Calculated properties

* diffusion of the Al self-interstitial along the coincidence interface of RuAl(110) with N-terminated TiN(111), matched at 13:21 surface cells, rotated by 11.3°, TiN strained by 1.7% and -1.2%: PBEsol (remark: the same calculation in r2SCAN missed its lab check; an idealized interface; the defect's lowest form includes an antisite, and might come apart; a path might leave an antisite behind) migration barrier in the easiest direction minus the bulk's 1.44 eV, migration barrier in the easiest direction minus the bulk's, plus the segregation energy -1.61 eV
* diffusion of the interstitial C along the Σ3 (112)[1-10] symmetric tilt grain boundary in fluorite CoSi2: r2SCAN (remark: not checked against measurements; some host atoms leave their sites in the lowest form; the defect's lowest form includes an antisite, and might come apart) migration barrier in the easiest direction minus the bulk's -0.40 eV, migration barrier in the easiest direction minus the bulk's, plus the segregation energy -1.11 eV